- bare Pt(111), Zn atom (in C2H5Zn; bonded to C, and to 3 Pt of the surface) of the adsorbed product of the step ZnEt2 → ZnEt* + Et*, coverage 0.94 per nm²: r2SCAN+rVV10 (remark: the program warned about the relaxation's electronic state; the product may have lower forms) internuclear distance of the zinc-carbon bond 1.95 Å, length of the shortest bond from zinc to surface platinum 2.54 Å, d_max(Zn–Pt_surf) 2.58 Å, vertical position with respect to the top non-H surface atom prior to adsorption 2.0 Å